When vacant N site near the junction of Si4O5N2 with the (001) surface of Si (1.9 Å into the amorphous Si4O5N2 from interface 2, at a site bonded to 3 Si) is calculated with HSE (remark: one site in one model; one charge is only metastable; the defect moves or rebonds away from this site; this method missed its lab check), the (+1/-1) charge transition level above the Si VBM is 1.62 eV, the E_c − E(+1/-1), Si is -0.50 eV, the (+1/-1) charge transition level above the a-Si4O5N2 VBM is 3.89 eV and the E_C − E_t (+1/-1, a-Si4O5N2) is 2.11 eV.